Calculated properties

short-circuited Au(001)/PbTiO3(001)/Au(001) capacitor with a tetragonal P4mm film, 16 cation planes, bottom interface TiO2-terminated, top interface PbO-terminated, fcc Au electrodes taking the film's in-plane lattice constant, abrupt single-domain, final polarization toward the top from spontaneous switching of the opposite starting polarity, planes counted from the bottom by r²SCAN+rVV10 (remark: not checked against measurements; the electrode is strained by up to 5.7%) → out-of-plane polar cation-anion offset in cation plane 13 0.28 Å, out-of-plane polar cation-anion offset in cation plane 14 0.37 Å, out-of-plane polar cation-anion offset in cation plane 15 0.28 Å, out-of-plane polar cation-anion offset in cation plane 16 0.40 Å
short-circuited Au(001)/PbZr0.5Ti0.5O3(001)/Au(001) capacitor with a tetragonal P4mm film, 16 cation planes thick, ending in (Zr,Ti)O2 below and PbO above, ordered alloy, fcc Au strained to fit the film, abrupt single-domain model, polarized away from the top interface, planes counted from the interface that the polarization points away from by r²SCAN+rVV10 (remark: not checked against measurements) → out-of-plane polar cation-anion offset in cation plane 13 0.37 Å, out-of-plane polar cation-anion offset in cation plane 14 0.30 Å, out-of-plane polar cation-anion offset in cation plane 15 0.32 Å, out-of-plane polar cation-anion offset in cation plane 16 0.37 Å
shorted TiC/PbZr0.5Ti0.5O3/TiC ferroelectric capacitor (tetragonal P4mm film, all layers (001)-oriented), 17 cation planes thick, ending in (Zr,Ti)O2, ordered alloy, rock-salt TiC strained to fit the film, abrupt single-domain model, planes counted from the interface that the polarization points away from by r²SCAN+rVV10 (remark: not checked against measurements; the electrode is strained by up to 7.7%) → out-of-plane polar cation-anion offset in cation plane 13 0.32 Å, out-of-plane polar cation-anion offset in cation plane 14 0.43 Å, out-of-plane polar cation-anion offset in cation plane 15 0.31 Å, out-of-plane polar cation-anion offset in cation plane 16 0.47 Å, out-of-plane polar cation-anion offset in cation plane 17 0.19 Å
short-circuited Pt(001)/BaTiO3(001)/Pt(001) capacitor with a tetragonal P4mm film, 17 cation planes thick, ending in BaO, fcc Pt strained to fit the film, abrupt single-domain model, with Ca in place of all the outermost cations at its top interface, polarized away from the top interface, reached by spontaneous reversal from the opposite polarity, planes counted from the interface that the polarization points away from by r²SCAN+rVV10 (remark: not checked against measurements) → out-of-plane polar cation-anion offset in cation plane 13 0.14 Å, out-of-plane polar cation-anion offset in cation plane 14 0.15 Å, out-of-plane polar cation-anion offset in cation plane 15 0.14 Å, out-of-plane polar cation-anion offset in cation plane 16 0.14 Å, out-of-plane polar cation-anion offset in cation plane 17 0.16 Å